Simulation summary

Crystal & Symmetry & Method & Result \\
\hline
Ti5TaCo4 & P4/mmm & DFT-r2SCAN & Co-site μ_spin magnitude (incl. SOC) 1.39 Bohr magnetons; net spin moment μ_S from a spin-orbit calculation 3.38 μB per formula unit \\
Ti3TeSe6 & P-3m1, no. 164 & r²SCAN+rVV10 & Te-site μ_spin magnitude (incl. SOC) 0.23 Bohr magnetons; net spin moment μ_S from a spin-orbit calculation 0.29 μB per formula unit \\
Tl3Ce3InS8 & R-3m, no. 166 & r²SCAN+rVV10 & Ce-site μ_spin magnitude (incl. SOC) 0.70 Bohr magnetons; net spin moment μ_S from a spin-orbit calculation 0.66 μB per formula unit \\
RbLiHg2F8 & P-1, no. 2 & DFT-r2SCAN & Hg-site μ_spin magnitude (incl. SOC) 0.33 Bohr magnetons; F-site μ_spin magnitude (incl. SOC) 0.15 Bohr magnetons \\
Hg3CrO2F6 & R-3m, no. 166 & r²SCAN+U+rVV10 & Cr-site μ_spin magnitude (incl. SOC) 1.73 Bohr magnetons; net spin moment μ_S from a spin-orbit calculation 2.01 μB per formula unit \\
NaPb2PuO6 & R3, no. 146 & DFT-r2SCAN & Pu-site μ_spin magnitude (incl. SOC) 1.08 Bohr magnetons; net spin moment μ_S from a spin-orbit calculation 0.96 μB per formula unit \\
NiRhPtGa & I-4m2, no. 119 & DFT-r2SCAN & Ni-site μ_spin magnitude (incl. SOC) 0.99 Bohr magnetons; Rh-site μ_spin magnitude (incl. SOC) 0.41 Bohr magnetons; Pt-site μ_spin magnitude (incl. SOC) 0.17 Bohr magnetons; net spin moment μ_S from a spin-orbit calculation 1.48 μB per formula unit \\
UON & Pnma & DFT-r2SCAN & U-site μ_spin magnitude (incl. SOC) 0.77 Bohr magnetons \\
Rb2PuO2Br4 & C2/m & r²SCAN+U & Pu-site μ_spin magnitude (incl. SOC) 1.51 Bohr magnetons; net spin moment μ_S from a spin-orbit calculation 1.89 μB per formula unit \\
TlNiSbS3 & P21/m, no. 11 & r²SCAN+rVV10 & Ni-site μ_spin magnitude (incl. SOC) 0.97 Bohr magnetons \\
SrPu2O8 & C2/m, no. 12 & DFT-r2SCAN & Pu-site μ_spin magnitude (incl. SOC) 0.88 Bohr magnetons \\
Rb2Li2PuSe4 & C2/m, no. 12 & r²SCAN+rVV10 & Pu-site μ_spin magnitude (incl. SOC) 4.00 Bohr magnetons \\
Pb4MnSb3O13 & Cm, no. 8 & r²SCAN+U & Mn-site μ_spin magnitude (incl. SOC) 3.41 Bohr magnetons \\
HgFeHF6 & P1, no. 1 & r²SCAN+U & Fe-site μ_spin magnitude (incl. SOC) 4.00 Bohr magnetons \\
NpO(SO4) & C2/c & DFT-r2SCAN & Np-site μ_spin magnitude (incl. SOC) 2.37 Bohr magnetons; net spin moment μ_S from a spin-orbit calculation 2.88 μB per formula unit \\
Na2NpPuS4 & P2/m, no. 10 & DFT-r2SCAN & Np-site μ_spin magnitude (incl. SOC) 3.47 Bohr magnetons; Pu-site μ_spin magnitude (incl. SOC) 4.62 Bohr magnetons; net spin moment μ_S from a spin-orbit calculation 8.72 μB per formula unit \\
Co2Ni8Ir & C2/m, no. 12 & DFT-r2SCAN & Co-site μ_spin magnitude (incl. SOC) 2.05 Bohr magnetons; Ni-site μ_spin magnitude (incl. SOC) 0.80 Bohr magnetons; Ir-site μ_spin magnitude (incl. SOC) 0.69 Bohr magnetons; net spin moment μ_S from a spin-orbit calculation 10.42 μB per formula unit \\
Cs2PaUSe4 & P2/m & r²SCAN+rVV10 & Pa-site μ_spin magnitude (incl. SOC) 1.18 Bohr magnetons; U-site μ_spin magnitude (incl. SOC) 2.51 Bohr magnetons \\
Co2Ni4Pt3 & C2/m, no. 12 & DFT-r2SCAN & Co-site μ_spin magnitude (incl. SOC) 2.12 Bohr magnetons; Ni-site μ_spin magnitude (incl. SOC) 0.85 Bohr magnetons; Pt-site μ_spin magnitude (incl. SOC) 0.38 Bohr magnetons; net spin moment μ_S from a spin-orbit calculation 8.18 μB per formula unit \\
HfTi2Al & P4/mmm & DFT-r2SCAN & Ti-site μ_spin magnitude (incl. SOC) 0.66 Bohr magnetons \\
K4La3PuTe8 & R-3m, no. 166 & r²SCAN+rVV10 & Pu-site μ_spin magnitude (incl. SOC) 4.80 Bohr magnetons; net spin moment μ_S from a spin-orbit calculation 4.86 μB per formula unit \\
Na4MnNp3Se8 & R-3m & r²SCAN+rVV10 & Mn-site μ_spin magnitude (incl. SOC) 4.50 Bohr magnetons; Np-site μ_spin magnitude (incl. SOC) 3.35 Bohr magnetons \\
TlBaPuCl6 & P-31c, no. 163 & r²SCAN+rVV10 & Pu-site μ_spin magnitude (incl. SOC) 4.54 Bohr magnetons; net spin moment μ_S from a spin-orbit calculation 4.85 μB per formula unit \\
Mn3Pd2Au4 & P-1, no. 2 & DFT-r2SCAN & Mn-site μ_spin magnitude (incl. SOC) 4.23 Bohr magnetons \\
KInPu2Cl8 & P2/m, no. 10 & r²SCAN+U & Pu-site μ_spin magnitude (incl. SOC) 4.53 Bohr magnetons \\
CaUGe2O7 & C2, no. 5 & r²SCAN+U & U-site μ_spin magnitude (incl. SOC) 1.57 Bohr magnetons; net spin moment μ_S from a spin-orbit calculation 1.89 μB per formula unit \\
SnVO4 & Cmmm, no. 65 & r²SCAN+U & V-site μ_spin magnitude (incl. SOC) 0.83 Bohr magnetons; net spin moment μ_S from a spin-orbit calculation 1.00 μB per formula unit \\
Bi6VO8(PO4)2 & C2, no. 5 & r²SCAN+U & V-site μ_spin magnitude (incl. SOC) 0.79 Bohr magnetons \\
Au4Sn5Bi & Immm & DFT-r2SCAN & Bi-site μ_spin magnitude (incl. SOC) 0.00 Bohr magnetons \\
CmCl5 & P-1, no. 2 & r²SCAN+rVV10 & magnitude of the Cm spin magnetic moment with spin-orbit coupling 6.49 Bohr magnetons \\
Cs2InNpBr6 & Pmmn, no. 59 & r²SCAN+U & Np-site μ_spin magnitude (incl. SOC) 3.63 Bohr magnetons; net spin moment μ_S from a spin-orbit calculation 3.88 μB per formula unit \\
Cs2TlNiOF5 & I4mm, no. 107 & r²SCAN+U & Ni-site μ_spin magnitude (incl. SOC) 1.71 Bohr magnetons \\